r²SCAN gives Co5Ni6Ir (space group Immm) a states at Fermi level with spin-orbit coupling of 0.65 per eV per atom and a cohesive energy with spin-orbit coupling of 4.75 eV/atom.
r²SCAN gives MgTi2Pt3 (space group P4/mmm) a states at Fermi level with spin-orbit coupling of 0.45 per eV per atom and a cohesive energy with spin-orbit coupling of 5.36 eV/atom.